First-principles data

Within SevenNet-l3i5+D3(BJ) (machine-learned potential), monoclinic ordered BeZnTe1.5S0.5 in Pm is found to have a K_0 of 53 GPa.
Within PBEsol, rhombohedral Ba2LaNbO6 in R-3 ((0001)-plane biaxial strain: +1.6%, cell clamped out of plane) is found to have a lowest zone-centre optic mode frequency (negative when imaginary) of 54.46 1/cm, an average high-frequency dielectric constant of 4.921, a direction-averaged n(0) of 2.218 and a linear birefringence (e-ray index minus o-ray index) of -0.024.